Q: What does r2SCAN+rVV10 with HSE06 band edges give for a C interstitial in Mg3CdTe4 (No. 215) (an ordered alloy, with the pure elements as reservoirs) (remark: a lower state may be missing; not checked against measurements)?
A: The formation energy (EF = Eg/2) is 5.16 eV and the stable charge state q at midgap EF is 0.00 e.

Q: What does rev-vdW-DF2 with HSE06 band edges give for Co replacing Zn in MgZn3Se4 (No. 215) (an ordered alloy, with the pure elements as reservoirs) (remark: not checked against measurements)?
A: The formation energy (EF = Eg/2) is 1.73 eV and the stable charge state q at midgap EF is 0.00 e.